crystal & space group & case & method & remark & result & experimental value \\
\hline
AgCuO4 & Imma & - & MACE-MPA-0 (machine-learned potential) & - & volume per atom 14.3 A^3/atom & - \\
Zn$_3$S$_2$Te & P3m1, no. 156 & - & PBE & without LO-TO splitting & highest optical phonon frequency at Γ 314 cm⁻¹ & - \\
tetragonal strontium titanate & - & - & PBE & - & mean high-frequency relative permittivity 6.303; directionally averaged long-wavelength refractive index 2.510 & SrTiO3 (cubic, Pm-3m): refractive index = 2.409 (at 589 nm, synthetic); SrTiO3 (perovskite, Pm-3m): electronic permittivity = 5.2 \\
TaNb$_2$N$_3$ & P2$_1$/m, no. 11 & -1% uniaxial strain along [001] & r2SCAN & - & unit-cell parameter a 5.519 Å; lattice parameter b 3.075 Å; c-axis length 7.580 Å; density 10.56 g cm⁻³; average nearest-neighbor distance ⟨d$_{NN}$⟩ 2.186 Å; minimum first-shell distance around N 2.163 Å & - \\
pyrite-type osmium diselenide & - & -3.6% biaxial strain in the (001) plane & LDA & - & N(E) within ~0.4 eV of E$_F$ 0.081 states/eV per atom & - \\
Nb$_2$MoO$_6$ & P4$_2$/mnm, no. 136 & -0.75% uniaxial strain along [001] & PBEsol & - & N(E) within ~0.4 eV of E$_F$ 0.392 states/eV per atom; E(ε) − E(0) 0.680 meV/atom; uniaxial stress (+ tensile, − compressive) -2.345 GPa & - \\
WMoSi$_4$ & C2/m, no. 12 & +2% biaxial strain in the (001) plane & PBEsol & - & unit-cell parameter a 8.614 Å; lattice parameter b 3.259 Å; c-axis length 6.358 Å; density 7.914 g cm⁻³; average nearest-neighbor distance ⟨d$_{NN}$⟩ 2.611 Å; minimum first-shell distance around W 2.613 Å & - \\
α-molybdenum ditelluride & - & - & r2SCAN+rVV10 & - & calculated electronic band gap 0.81 eV & band gap = 1.0 eV (2H, bulk, indirect) \\
TaCu & R-3m & +2.25% biaxial strain in the (0001) plane, other dimensions held & WC & - & N(E) within ~0.2 eV of E$_F$ 0.769 states/eV per atom; average Fermi velocity 5.105 10⁵ m/s & - \\
Co$_3$CdN & Pm$\bar{3}$m, no. 221 & - & PBEsol & - & N(E) within ~0.2 eV of E$_F$ 0.963 states/eV per atom; electron spin polarization in an energy window around E$_F$ -48.14 %; highest spin magnetic moment among all atomic sites 1.026 μ_B; orientationally averaged unscreened plasma frequency 3.585 eV; ρ$_{0λ}$ averaged over transport directions 10.87 10⁻¹⁶ Ω m² & - \\
TaAl3 & I4/mmm & - & optB86b-vdW & - & N(E) within ~0.2 eV of E$_F$ 0.401 states/eV per atom & - \\
KNi$_2$PBr & I4mm, no. 107 & - & TPSS & doubtful: it includes the strain energy of another functional's geometry & heat of formation -0.41 eV atom⁻¹ & - \\